Simulation summary

Compound  Symmetry  Case  Functional  Remark  Result
S atom at a Σ9 [1-10] asymmetric tilt boundary with (111)/(-1-15) boundary planes in fcc Cu  -  replacing the least crowded copper atom, one solute atom for every 1.00 nm²  r2SCAN  this method missed its lab check  segregation energy from a substitutional site in bulk Cu (negative if bound) -0.32 eV
gaseous ScF2⁻  -  anion of: scandium difluoride  ωB97M-V//ωB97X-D3(BJ)  -  ground-state spin multiplicity 1
polar orthorhombic (Pca21) HfO2 with Al on 12.5% of the cation sites, Ti on 6.25% of the cation sites and compensating vacancies on 3.12% of the O sites  -  stress-free, one quasi-random Hf26Al4Ti2O62 cell, single domain, axis 1 the long one and 3 along the polarization as counted from fluorite  r²SCAN+rVV10  not checked against measurements; the polar phase is strongly distorted  elastic constant C11 265 GPa; elastic constant C22 378 GPa; elastic constant C33 359 GPa; elastic constant C23 124 GPa; elastic constant C13 65 GPa; elastic constant C12 119 GPa
alpha-platinum dibismuthide  -  r2SCAN-optimized geometry with lattice parameters a < b < c  PBEsol + Boltzmann transport with a constant relaxation time  the same calculation in r2SCAN missed its lab check on Hall coefficients for a constant mean free path; without dispersion, so weakly bound layers or chains may lie too far apart  ordinary weak-field Hall coefficient at 295 K (negative if electron-like) (field along a) -4.72 ×10⁻¹⁰ m³/C; ordinary weak-field Hall coefficient at 295 K (negative if electron-like) (field along b) -14.0 ×10⁻¹⁰ m³/C; ordinary weak-field Hall coefficient at 295 K (negative if electron-like) (field along c) -6.78 ×10⁻¹⁰ m³/C; ordinary weak-field Hall coefficient at 295 K (negative if electron-like) (averaged over directions) -8.52 ×10⁻¹⁰ m³/C
hydroxylated m-ZrO2(-111) with 4.5 bridging OH/nm²  -  reaction C4H10O3P* + H2O → BuPO3H2 + OH* at a full inhibitor layer of butylphosphonic acid (bound by BuPO3H2 + OH* → PC4H10O3* + H2O; 4.5 per nm²), 1.33 nm² periodic slab, gas held at 10 Pa  transition-state theory on HSE06-D3(BJ)//r²SCAN+rVV10  r2SCAN+rVV10 missed its lab check on layers' densities and losses; a higher saddle may lie on the way; other bonds change too; the reference surface relaxed to a lower form  log10 of the net rate per site in s⁻¹, ignoring competing reactions (150 °C) -15.5; log10 of the net rate per site in s⁻¹, ignoring competing reactions (250 °C) -10.7; log10 of the net rate per site in s⁻¹, ignoring competing reactions (350 °C) -7.4; log10 of the net rate per site in s⁻¹, ignoring competing reactions (450 °C) -5.1
Σ37 (743)[-111] symmetric tilt grain boundary in bcc Ta  -  -  PBEsol  the same calculation in r2SCAN missed its lab check; may depend on the cell's size  grain boundary energy 0.898 J/m²
Si_Sc at the Al3Sc(111)//Ru(0001) CSL interface  -  solute coverage 1 atom per 0.87 nm², 3:13 coincidence cell, 16.1° rotation, Ru strained 2.7% and 2.7%  r2SCAN  not checked against measurements; an idealized interface, with no sites tried inside the Ru; the solute relaxes over 1 Å off that site  segregation energy from a substitutional site in bulk Al3Sc (negative if bound) (most stable site) -1.93 eV
clean (010)-oriented NiSi surface (Pnma convention, b shorter than a and c)  -  surface Ni atom (bonded to H and 4 Si, and to Ge of the adsorbate; 0.1 Å above the adsorbate-free surface's top heavy atom) beside reacted GeH4 (split into GeH3 (on Ni and Si) and H (on Si)), areal coverage of 0.89 per square nanometer  r²SCAN ΔSCF on r²SCAN+rVV10 geometries  its lab check passed, but had no case like this; the thin slab distorts; the surface is metastable, as it has a lower form; other products may be lower  core-level Ni 2p3/2 binding-energy shift (relative to the substrate's own line) -0.54 eV; initial-state part of the Ni 2p3/2 shift (relative to the substrate's own line) -0.53 eV; final-state (screening) part of the Ni 2p3/2 shift (relative to the substrate's own line) -0.01 eV
the gas-phase ion-pair formation e⁻ + Mo(SiH3)F5 → MoF5⁻ + SiH3⁺ + e⁻  -  -  r²SCAN-D4//ωB97X-D3(BJ)  not checked against measurements  thermochemical threshold energy at 0 K 6.50 eV
beta-Si3N4  P63/m  C on Si's site next to a vacancy of N, charge 0, spin 1/2, on the N site with 3 Si at a mean 1.73 Å, about Cs symmetry, nucleus: N with 1 C at 1.46 Å and 2 Si at 1.76 to 1.78 Å, 1.46 Å from the atom with the most spin, mean of 2 alike  PBEsol on HSE06 geometries  -  isotropic ¹⁴N hyperfine coupling a -1.01 MHz; axial ¹⁴N hyperfine coupling b (A∥ = a + 2b) 2.79 MHz; net spin on the atom (in its Voronoi cell) 0.059 electrons
H2S adsorbed on a free monolayer of MoS2, with one top S in 16 missing  -  coverage 0.72 per nm², intact  rev-vdW-DF2//r²SCAN+rVV10  not checked against measurements  adsorption energy (negative if bound) -0.22 eV
a single Co adatom on one layer of pseudomorphic Mo on Ru(0001)  -  -  RPBE  not checked against measurements; functionals disagree on its spin; the added element's arrangement is assumed  hopping diffusion barrier in the easiest direction 0.227 eV
H/Al(111) with 21.8 H atoms nm⁻² adsorbed on the originally clean surface  -  reaction 1/2 H2(g) → H(surface), lateral cell area of 0.83 nm²  rev-vdW-DF2//r²SCAN+rVV10  r2SCAN+rVV10 missed its lab check; a rebuilt layer, which a real surface needn't reach  mean reaction energy (from zero up to this coverage) 0.06 eV; mean reaction energy (from 14.5 per nm² up to this coverage) 0.03 eV
Si2N2O  -  recoiling N atom, sinoite structure, axes c < b < a, bonded to 3 Si, 200-atom cell at 0 K, kicked along [0.34 0.45 -1], 51° from pointing at a bonded neighbour, on a line that passes 1.3 Å from the Si atom 1.1 Å ahead, one trajectory after a recoil of 17.2 eV  r²SCAN molecular dynamics  -  kinetic energy of the struck atom (at 2.92 fs) 15.10 eV; kinetic energy of the struck atom (at 3.66 fs) 14.10 eV; kinetic energy of the struck atom (at 5.16 fs) 12.16 eV; kinetic energy of the struck atom (at 7.58 fs) 10.01 eV; kinetic energy of the struck atom (at 12.23 fs) 6.03 eV; kinetic energy of the struck atom (at 18.07 fs) 2.83 eV
reaction Mo((CH3)3CN)2(N(CH3)2)2* + H* → Mo((CH3)3CN)2(N(CH3)2)* + HN(CH3)2* on Si-terminated Mo3Si(110)  -  -  rev-vdW-DF2  this method missed its lab check; a lower path, on which other bonds change too, may exist  activation barrier from the separately adsorbed reactants 1.15 eV
transformation of Si(CH3)(OSiH3)3 plus H3PO4 into CH4 plus Si(OSiH3)3(OP(O)(OH)2) under aqueous conditions  -  in pure water, 1 M undissociated molecules, continuum solvation only  r²SCAN-D4/SMD//B3LYP-D4  checked against only a few measurements  Gibbs energy of reaction at 25 °C -89.9 kJ/mol
amorphous HfO2 with 6.7 OH per nm²  -  reaction C3H9Si* + H2O → C3H10OSi + H* at a full inhibitor layer of (dimethylamino)trimethylsilane (bound by SiMe3(NMe2) + H* → SiC3H9* + C2H7N; 2.5 per nm²), 1.19 nm² cell  r²SCAN+rVV10  one patch of a glass that a learned potential made  length of the new H-O bond in the product (shorter of two) 0.96 Å; length of the new H-O bond in the product (longer of two) 0.96 Å
reaction WO2(OH)2(g) → WO2(OH)(g) + OH(g)  -  -  ωB97M-V//ωB97X-D3(BJ)  not checked against measurements  bond dissociation energy at 0 K 5.08 eV
reaction Mo((CH3)3CN)2Cl2* + SiH3* → Mo((CH3)3CN)2Cl* + SiH3Cl* on Mo(110)  -  -  RPBE//rev-vdW-DF2  this method puts whole depositions too far uphill  reaction energy (each species adsorbed separately) 0.62 eV
aqueous [Co(C5H10NO2S)(H2O)3]⁺  -  octahedral, quartet, ligand bound by 1 amine N, 1 carboxyl O and 1 thioether S; ligand, in any protonation state: L-methioninate  ωB97M-V/SMD//B3LYP-D4 with no outer waters  -  intrinsic atomic orbital charge on Co 1.35 e; intrinsic atomic orbital charge on the L-methioninate ligand -0.61 e; mean intrinsic atomic orbital charge per water ligand 0.09 e; intrinsic atomic orbital charge on the most positive H 0.435 e; spin population on Co 2.76
amorphous Al2O3 on amorphous In3GaZn2O8  -  O atom (bonded to 1 Al at 1.76 Å, 1 Ga at 1.99 Å and 1 In at 2.26 Å; 2.7 Å from the defect's centre; 0.6 Å into the amorphous In3GaZn2O8 from the interface) at an O vacancy (charge 0; 2.8 Å into the amorphous In3GaZn2O8 from the interface) in a stack  PBEsol ΔSCF on HSE06 geometries  atoms' shifts narrowly missed their lab check; one small model of the interface; includes a wider rearrangement of the stack; not converged with the cell's size  core-level O 1s binding-energy shift (relative to the mean line inside the amorphous In3GaZn2O8 without the defect) 0.23 eV; initial-state part of the O 1s shift (relative to the mean line inside the amorphous In3GaZn2O8 without the defect) -0.16 eV
SiO2(0001) (α-quartz, 9.7 geminal SiOH/nm²)  -  etch step (*O)SiF3 + HBr(g) → *OH + SiBrF3(g) (HBr breaking the last Si-O back bond; once the site has reacted with 1 HF), periodic slab with a lateral area of 1.44 nm²  r²SCAN+rVV10  -  highest occupied level of the slab (before the step, relative to vacuum) -8.18 eV; lowest unoccupied level of the slab (before the step, relative to vacuum) -1.92 eV; change in the cell's outward dipole (at the transition state, from the surface before the step) -0.14 e Å
surface reaction CH3CO_ads → CH3_ads + CO_ads over Pt(111)  -  -  rev-vdW-DF2  this method missed its lab check  activation barrier from the adsorbed reactant 1.34 eV
gas-phase ion-pair formation e⁻ + MoCl3(OtBu) → MoCl2(OtBu)⁺ + Cl⁻ + e⁻  -  -  ωB97M-V//ωB97X-D3(BJ)  not checked against measurements  thermochemical threshold energy at 0 K 7.51 eV